Simulation summary

| Crystal | Case | Theory | Remark | Areal density of Mg(film)–Ti(electrode) contacts [per nm²] | d_min(Mg_film–Ti_electrode) [angstrom] | ⟨d⟩ of Mg(film)–Ti(electrode) contacts [angstrom] |
|---|---|---|---|---|---|---|
| slab of hexagonal wurtzite Zn0.67Mg0.33O(0001) in contact on both sides with the (0001) surface of short-circuited titanium electrodes | 8 cation planes thick, ordered alloy with zigzag chains of the rarer cation, hcp Ti strained to fit the film, single domain, at the interface that the polarization points toward | r2SCAN+rVV10 | not checked against measurements; an electrode reconstructed; an interface reacted | 22.0 | 3.16 | 3.27 |